First-principles data

According to MACE-MPA-0 (machine-learned potential), a (100)-oriented surface of PdPb2 [I4/mcm] (slab thickness = 6.9 Å) has a surface energy σ of 0.47 J/m².

At the PET-MAD-S 1.6 (machine-learned potential) level, Zr2ZnIn [P4/mmm] (remark: without LO-TO splitting) shows a top zone-centre optical mode of 194 1/cm.